HSE06 hybrid DFT gives carbon incorporated on the oxygen sublattice next to an oxygen vacancy (C_O–V_O) in alpha-Al2O3 (R-3c) (net magnetization 0 μB (q = 0), 1 μB (q = -1)) a mass-weighted atomic displacement between the relaxed 0 and -1 charge states of 2.02 amu^½ Å and a largest atomic displacement between the 0 and -1 charge states of 0.21 Å.
r2SCAN ΔSCF on r2SCAN+rVV10 geometries gives an O atom (bonded to C and Hf; one of 4 alike) of intact adsorbed Hf(OEt)4 on α-cristobalite SiO2(101) with 4.9 single silanols per nm² (coverage 0.61 per nm²) (remark: not checked against measurements; at best metastable, as a reacted form is lower) a core-level O 1s binding-energy shift (relative to O bonded to C and Hf in gaseous Hf(OEt)4, a mean over 4 such atoms) of -0.05 eV, an initial-state part of the O 1s shift (relative to O bonded to C and Hf in gaseous Hf(OEt)4, a mean over 4 such atoms) of 0.53 eV and a final-state (screening) part of the O 1s shift (relative to O bonded to C and Hf in gaseous Hf(OEt)4, a mean over 4 such atoms) of -0.58 eV.
transition-state theory on rev-vdW-DF2 with r2SCAN+rVV10's prefactor predicts that a single Na adatom on bare NiSi(010), in the setting Pnma, whose b is the shortest axis (remark: the same calculation in r2SCAN+rVV10 missed its lab check on barriers; the thin slab distorts; the surface is metastable, as it has a lower form) has a hopping rate per path in the easiest direction at 25 °C of 1.4e+09 s⁻¹, a hopping rate per path in the easiest direction at 100 °C of 6.1e+09 s⁻¹, a hopping rate per path in the easiest direction at 250 °C of 3.3e+10 s⁻¹ and a hopping rate per path in the easiest direction at 400 °C of 8.5e+10 s⁻¹.
RPBE gives a single Al adatom at an A step (with a square microfacet) of Zr(0001) (remark: the same calculation in r2SCAN+rVV10 missed its lab check on barriers; the program warned about an electronic state; the slab's magnetism may be an artefact) a diffusion barrier for hops on the terrace above the step of 0.121 eV, an interlayer hopping barrier E_a, upper step edge → lower terrace of 1.090 eV and a step-edge exchange barrier for downward transport, referenced to the adatom at the upper edge of 0.169 eV.
HSE06-D3(BJ)//r2SCAN+rVV10 predicts that the etch step *Zr + *OH + HCl(g) + H2O(g) → *Zr-Cl + H2O(g) + H2O(g) (HCl turning OH into H2O, with H2O as the proton's relay) on hydroxylated monoclinic ZrO2(001), with 7.5 bridging OH per nm² (1.07 nm² cell) (remark: not checked against measurements; a better way to the gas may need less; no saddle was found) has an overall activation energy (maximum energy rise from any state to any later state, desorption included) of 1.82 eV.
spin-polarized r2SCAN+rVV10 on geometries relaxed without spin predicts that an MFM capacitor at V = 0 (film: Pca21 Hf0.5Zr0.5O2 (001), both electrodes: TiN (111) with Ti termination) (8 cation planes thick, ordered alloy, rock-salt TiN strained to fit the film, abrupt single-domain model, polarization counted from cubic fluorite, with W in place of the metal of the electrode's first plane at its top interface) (remark: not checked against measurements) has an energy per unit area for upward polarization relative to downward of -1.30 J/m².
r2SCAN+rVV10 gives the etch step *Ti + *OH + HI(g) → *Ti-I + H2O(g) (HI turning OH into H2O) on hydroxylated anatase TiO2(001), with 4.7 terminal OH per nm² (1.28 nm² cell) (remark: not checked against measurements; a barrierless path may exist; a higher saddle may lie on the way; the saddle covers only a later part of the step; the saddle may be that of another motion) an E_a from the initial state of the path of 0.22 eV and a transition-state energy relative to the separated reactants of -0.33 eV.
HSE06 hybrid DFT predicts that an O vacancy with added NH near the interface of SiO2 on the polar faces of 4H-SiC (model 3) (0.8 Å into the amorphous SiO2 from interface 1, the Si face, (0001), of 4H-SiC against SiO2) (remark: one site in one model; one charge is only metastable; the passivant doesn't stay bonded at the defect; includes a wider rearrangement of the stack; its rebonding leaves an atom further out short of a bond; this method missed its lab check) has a Fermi level above the 4H-SiC VBM at which charge states +2 and 0 have equal formation energy of -0.32 eV.